Calculated properties

With transition-state theory on r2SCAN+rVV10 (no better than guessing on published processes), we obtain for the initial uptake of tetraisopropoxohafnium with no inhibitor on H-passivated Si(100)-2×1 surface (one H per dimer atom) relative to amorphous SiO₂ with 4.1 OH groups per nm² (precursor gas at 10 Pa) (remark: this method missed its lab check on sticking probabilities; first steps on ideal surfaces, not a film's selectivity; one patch of a glass that a learned potential made; the limits are for a further step that takes 1 s or no time; the slab has a lower form; this approach missed its lab check on selectivity) a log10(uptake rate on H-terminated Si / uptake rate on SiO₂) at 150 °C (lower bound) of -12.7, a log10(uptake rate on H-terminated Si / uptake rate on SiO₂) at 250 °C (lower bound) of -11.5, a log₁₀ of the H-terminated Si to SiO₂ uptake-rate ratio at 150 °C (upper limit) of -10.6 and a log₁₀ of the H-terminated Si to SiO₂ uptake-rate ratio at 250 °C (upper limit) of -10.1.